Computed values

zinc-blende silicon carbide, C_i center, 3C polytype, charge 0, spin 1, about D2d symmetry, nucleus: Si with 4 C at 1.87 to 1.89 Å, 7.33 Å from the atom with the most spin, mean of 8 alike; DD-PBE0 on HSE06 geometries; Voronoi spin population of the atom: 0.002 electrons
the reaction NH3* → NH2* + H* on Co/Si-terminated CoSi(100); rev-vdW-DF2; d(N–H) at the transition state for the bond being cleaved: 1.33 angstrom; ν‡ (magnitude of the imaginary frequency, fixed slab): 988 cm⁻¹; total net Bader charge of the adsorbed species in the TS geometry: -0.27 e; zero-point energy correction to the forward activation energy: -0.17 eV
amorphous 5:1:3 indium-gallium-zinc oxide, In atom (bonded to 5 O; 2.87 Å from the defect) at interstitial H (charge +1; as a hydroxyl; nearest metals Zn at 2.2 Å, Ga at 2.4 Å, In at 2.5 Å, In at 2.8 Å and In at 2.9 Å); HSE06 on r2SCAN geometries (remark: such values missed their lab check, which had only other elements; a learned potential made the glass); ¹¹⁵In quadrupole coupling C_Q (eQV_zz/h): 289 MHz
reaction CH3C(C)CCH3* + O* → CH3C(C)CCH2* + OH* on the Ru(0001) surface; harmonic transition-state theory on optB88-vdW//rev-vdW-DF2 (remark: the same calculation in rev-vdW-DF2 missed its lab check on barriers); log₁₀(k1/s⁻¹), forward step, per site with θ = 1 for each adsorbed reactant, T = 200 °C: -1.2; log₁₀(k1/s⁻¹), forward step, per site with θ = 1 for each adsorbed reactant, T = 300 °C: 1.2; log₁₀(k1/s⁻¹), forward step, per site with θ = 1 for each adsorbed reactant, T = 400 °C: 2.9; log10 of the reverse rate constant in s⁻¹ at 300 °C, per site at unit coverages: 4.8
amorphous 1:3:2 indium-gallium-zinc oxide, O atom (bonded to 2 Ga and 1 Zn; 2.84 Å from the defect) at an O vacancy holding one H (charge +1; as H on metal; the missing O was bonded to 3 Ga; nearest metals Ga at 1.7 Å, Ga at 1.9 Å, Ga at 2.0 Å, Zn at 3.5 Å and Zn at 3.5 Å); r²SCAN (remark: not checked against measurements; a learned potential made the glass; without the cell's charged background, about 0.2 eV higher per unit of positive charge; with the core hole its sign may differ); O 1s XPS binding energy shift (initial-state approximation) referenced to the mean of all O sites in the defect-free film: 0.18 eV; change in the atom's initial-state O 1s binding energy on introducing the defect: 0.04 eV
diamond cubic Si (space group Fd-3m), vacancy of Si next to interstitial F, in its lowest form at each charge; DD-r2SCAN; relaxation volume for q = +1, EF at the VBM: 1.7 Å3; V_rel (q = +1, EF = CBM): -1.0 Å3; biaxial strain coefficient of the defect formation energy ((001) plane, tensile positive), lowest value over all orientations, charge state +1, Fermi energy at the valence-band edge: -13 meV/%; largest (most positive) strain derivative of the formation energy among defect orientations, (001) biaxial tension, charge state +1, Fermi level at the valence band maximum: -13 meV/%; strain derivative of the defect formation energy for uniaxial stress along [110] (tensile strain positive), charge state +1, EF at the VBM, minimum over defect orientations: -45 meV/%; max. dE_f/dε over orientations (uniaxial stress ∥ [110], tensile ε > 0, q = +1, EF = E_VBM): 33 meV/%
gaseous Ge(O)H2, name: dihydridooxogermanium; CCSD(T)//ωB97X-D3(BJ) (remark: not checked against measurements; the ion is at best metastable); first adiabatic ionization energy: 9.99 eV
amorphous HfO2 film surface with an areal OH density of 6.7/nm², tetrakis(dimethylamido)hafnium adsorbed on a full inhibitor layer of ethanethiol (bound by EtSH + OH* → C2H5S* + H2O; 3.3 per nm²), less one molecule per cell,, A = 1.19 nm², P = 10 Pa; transition-state theory on HSE06-D3(BJ)//r2SCAN+rVV10 (remark: not checked against measurements; one patch of a glass that a learned potential made; with estimated vibrations); lg θeq for molecular adsorption at 250 °C, with no reactions considered: -2.0
SiO2 (space group P3121), α-quartz structure, in uniaxial strain normal to (11-20), lateral lattice held; r²SCAN; d(Si–O) of the most stretched bond at tensile strain ε = 0%: 1.617 angstrom; d(Si–O) of the most stretched bond at tensile strain ε = 1.2%: 1.617 angstrom; d(Si–O) of the most stretched bond at tensile strain ε = 3%: 1.619 angstrom; d(Si–O) of the most stretched bond at tensile strain ε = 6%: 1.624 angstrom; d(Si–O) of the most stretched bond at tensile strain ε = 9%: 1.633 angstrom; d(Si–O) of the most stretched bond at tensile strain ε = 12%: 1.648 angstrom
bare Mo(110) surface, surface Mo atom (bonded to 10 Mo, and to Mo of the adsorbate; level with the adsorbate-free surface's top heavy atom) beside reacted Mo(NtBu)2(NMe2)2 (split into C10H24MoN3 (on Mo) and C2H6N (on Mo)), adsorption density 0.65 nm⁻²; r2SCAN on r2SCAN+rVV10 geometries (remark: other products may be lower); ground-state partial charge on Mo from Bader analysis: 0.01 e; Bader charge on Mo in the core-hole state, including the charge of the hole: -0.49 e
Cu2O(100) with 5.6 bridging OH per nm² (a model of copper's native oxide), carrying the product of O-H* + RuO4 → O-RuO3(OH)*, reaction RuO3(OH)* + H2 → RuHO3* + H2O, A = 1.43 nm², P = 10 Pa; transition-state theory on r2SCAN+rVV10 (remark: not checked against measurements; a higher saddle may lie on the way; a lower path may exist; a spin crossing wasn't calculated; its electronic state is in doubt; the precursor's own reaction is doubtful; with estimated vibrations); log10 A (s⁻¹), reaction from the adsorbed state, 250 °C: 10.8; log10 k_fwd (k_fwd in s⁻¹, adsorbed reactant) at 250 °C: -0.1
N,N'-dimethylacetamidinate (Me-amd) dissociation Al(Me-amd)Cl2* → AlCl2* + Me-amd* on Al/Co-terminated CoAl(110), Me-amd: N,N'-dimethylacetamidinate; harmonic transition-state theory on optB88-vdW//rev-vdW-DF2 (remark: the same calculation in rev-vdW-DF2 missed its lab check on barriers); log10(kf/s⁻¹) at 200 °C: 11.7; log10(kf/s⁻¹) at 300 °C: 12.0; log10(kf/s⁻¹) at 400 °C: 12.1; log10 of the reverse rate constant in s⁻¹ at 300 °C, per site at unit coverages: 12.5; log10 of the reaction probability per gas-surface collision at 300 °C: 0.0
amorphous HfO2 sandwiched between W(110) electrodes with 6.2 additional O atoms/nm², O atom (bonded to 3 Hf at 2.07 to 2.23 Å; 5.0 Å into the amorphous HfO2 from the electrode's outer plane) in a stack; LAK ΔSCF on r2SCAN geometries (remark: atoms' shifts narrowly missed their lab check; one small model of the interface; the stack has a lower, rebuilt form; the shift's zero is unsure by a few tenths of an eV); EB − ⟨EB⟩ for O 1s (average taken in amorphous HfO2, 3–5.5 Å from the metal): -0.17 eV
wurtzite GaN alloyed with In at 50% of the cation sites, zero stress, one Ga24In24N48 special quasirandom structure (SQS), single-domain; PBEsol (remark: not checked against measurements; the gap is narrow, which makes responses unsure); C11: 265 GPa; C12: 116 GPa; C13: 93 GPa; C33: 284 GPa; C44: 65 GPa
melt-quenched amorphous InGaZnO4 (quench rate 270 K/ps), O atom (bonded to 1 In and 2 Ga; 3.08 Å from the defect) at an O vacancy holding one H (charge -1; as H on metal; the missing O was bonded to 2 In and 2 Zn; nearest metals Zn at 1.8 Å, In at 2.1 Å, Zn at 2.1 Å, In at 2.4 Å and Ga at 3.3 Å); r²SCAN (remark: such values missed their lab check; a learned potential made the glass; it may ionize in a larger cell; metals trap two of the electrons, and in HSE06 such forms are almost never as stable as charge +1); ¹⁷O quadrupole coupling constant (C_Q): 4.89 MHz; quadrupolar asymmetry parameter ηQ: 0.09
vanadium (space group Im-3m, cubic), C_i diffusion, rate-limiting transition state for 3D diffusion, C adjacent to 8 V; r²SCAN (remark: run without spin, though r2SCAN would give the crystal moments; rough, from a coarse k-mesh); trace of the relaxation volume tensor: 7.2 Å3
zinc-blende gallium phosphide (space group F-43m, cubic), Si_i center; DD-RSH-CAM (remark: the guest may have taken a host atom's site; this charge state isn't settled); nearest-neighbour Si–P distance, charge state +3: 2.25 angstrom
aqueous equilibrium [Au(H2O)2]⁺ + SO3²⁻ ⇌ [Au(SO3)(H2O)]⁻ + H2O, ligand, in any protonation state: sulfite; ωB97M-V/SMD//B3LYP-D4 with 12 explicit outer waters plus a DLPNO-CCSD(T) correction found without them (remark: the same calculation in ωB97M-V/SMD missed its lab check; the method's mean absolute error on like measurements is 2.3 log units); log10 K_assoc at T = 25 °C: 23.0
a shorted capacitor of tetragonal (P4mm) PbTiO3 (001) between Pt(001) electrodes, 17 cation planes thick, ending in PbO, fcc Pt strained to fit the film, abrupt single-domain model, with La in place of all the outermost cations at its top interface, polarized toward the top interface, at the interface that the polarization points toward; r2SCAN+rVV10 (remark: not checked against measurements); film–electrode spacing, measured from the outermost cations to the first electrode plane: 2.37 angstrom; buckling of the interfacial electrode plane: 0.05 angstrom; Bader charge summed over the near half of the electrode, per interface area: -4.77 e/nm²; avg. Bader charge, outermost film O: -1.23 e; signed distance from the film's outermost cation plane to its outermost oxygen atom (outward positive): -0.46 angstrom
electron-impact ion-pair formation from gas-phase GaH(NH2) yielding GaH⁺ and NH2⁻; r2SCAN-D4//ωB97X-D3(BJ) (remark: not checked against measurements); thermochemical reaction threshold ΔE(0 K): 10.09 eV
parallel-aligned WS2 bilayer with the top layer shifted halfway from AbA BcB to AbA CaC stacking, site letters run upward, cations lowercase and anions uppercase, doped between two symmetric gate electrodes, Fermi statistics at 300 K, nuclei fixed; rev-vdW-DF2 (remark: not checked against measurements); electronic free-energy difference ΔF from the AbA BcB configuration at 3×10¹³ electrons/cm²: 15.20 meV per unit cell
gas-phase dissociative electron attachment e⁻ + Nb(NtBu)(OH) → Nb(OH)⁻ + NtBu; B2GP-PLYP-D3(BJ)//ωB97X-D3(BJ) (remark: not checked against measurements; a ground state's spin is unsure); thermochemical reaction threshold ΔE(0 K): 5.04 eV
AbC CbA-stacked bilayer SnSe2 with antiparallel layer orientation, under a normal load of 4 GPa, stacking sequence read from the bottom, uppercase = anion; LDA (remark: not checked against measurements); ΔE (ΔH) relative to AbC AcB stacking: 400.09 meV per unit cell; perpendicular distance between facing atomic planes of neighbouring layers: 3.291 angstrom
titanium nitride (space group Fm-3m, cubic), freestanding 0.64 nm (100) film, 3 atomic layers thick, top surface covered by an ordered oxygen overlayer at 5.6 atoms nm⁻², T = 300 K, current ∥ [001]; r²SCAN (remark: not checked against measurements; partly reconstructed from the ideal cut); conductance per unit width in the ballistic limit (Fermi energy shifted by -0.2 eV): 5.27 G₀/nm; conductance per unit width in the ballistic limit (Fermi energy shifted by -0.1 eV): 5.72 G₀/nm; conductance per unit width in the ballistic limit (Fermi energy shifted by +0.1 eV): 5.87 G₀/nm; conductance per unit width in the ballistic limit (Fermi energy shifted by +0.2 eV): 6.05 G₀/nm
interstitial Be in amorphous SiO2, charge state q = +2, lowest-energy site per supercell, averaged over supercells; r²SCAN (remark: a learned potential made the glass); Bader charge of Be: 1.77 e; spin moment of the whole cell (N↑ − N↓): 0 Bohr magnetons
a stack of MoS2, WS2 and WS2 (bottom to top) in AbA BaB CbC stacking, sites lettered from the bottom, anions in capitals, strained to a common lattice; optB86b-vdW (remark: not checked against measurements); valence band maximum with respect to the top-surface vacuum level: -5.383 eV; conduction band edge with respect to the vacuum level above the slab: -4.286 eV
zinc-blende Ge0.5Si0.5, Cr_Si center, neutral defect with 2 unpaired electrons, host modeled as ordered; HSE06 (remark: from a small supercell, whose images affect the defect strongly); distance between Cr and its 4 nearest Ge neighbours: 2.47 angstrom; force constant k of the Cr–Ge stretch (4 nearest Ge atoms): 6.4 eV/Å²
reaction TaClBr4(g) + e⁻ → TaBr4⁺(g) + Cl⁻(g) + e⁻; r2SCAN-D4//ωB97X-D3(BJ) (remark: not checked against measurements); thermochemical reaction threshold ΔE(0 K): 6.86 eV
wurtzite indium nitride, Zn_In center, -1 charge state, 1 × 10²⁰ defects per cm³, excluding scattering by free carriers, isotropic average; PBEsol (partly with r2SCAN force constants) + T-matrix and Boltzmann transport (remark: the same calculation in r2SCAN missed its lab check on dopants that give free carriers; the defect's scattering is probably a little low; the host's gap nearly or wholly closes in this functional); lattice thermal conductivity (LTC) at T = 200 K: 128 W m⁻¹ K⁻¹; lattice thermal conductivity (LTC) at T = 400 K: 61.3 W m⁻¹ K⁻¹; lattice thermal conductivity (LTC) at T = 600 K: 39.3 W m⁻¹ K⁻¹
the gas-phase dissociation FeH2(CO)2 → FeH2(CO) + CO; ωB97M-V//ωB97X-D3(BJ) (remark: not checked against measurements; a ground state's spin is unsure); bond cleavage energy at 0 K: 1.19 eV
OH/t-WSi2(112), Si-terminated surface, simulation cell of 1.24 nm² in the surface plane; r2SCAN+rVV10//rev-vdW-DF2 (remark: not checked against measurements; the surface itself rearranges); mean energy of formation per adsorbate from H2O(g) and H2(g) at 7.2 per nm²: -1.33 eV; mean energy of formation per adsorbate from H2O(g) and H2(g) at 9.6 per nm²: -1.26 eV; mean energy of formation per adsorbate from H2O(g) and H2(g) at 12.1 per nm²: -1.20 eV; mean energy of formation per adsorbate from H2O(g) and H2(g) at 14.5 per nm²: -1.08 eV
B1 magnesium oxide, Cd_Mg center, electrically neutral, 1x10^20 defects/cc; HSE06 (partly with r2SCAN force constants) + T-matrix and Boltzmann transport (remark: the same calculation in r2SCAN missed its lab check); avg. phonon-defect scattering rate (ΔIFC only, f = 2 THz): 0.083 ns⁻¹; avg. phonon-defect scattering rate (ΔIFC only, f = 3 THz): 0.46 ns⁻¹; avg. phonon-defect scattering rate (ΔIFC only, f = 4 THz): 1.6 ns⁻¹; avg. phonon-defect scattering rate (ΔIFC only, f = 6 THz): 9.9 ns⁻¹; avg. phonon-defect scattering rate (ΔIFC only, f = 8 THz): 45 ns⁻¹; avg. phonon-defect scattering rate (ΔIFC only, f = 12 THz): 120 ns⁻¹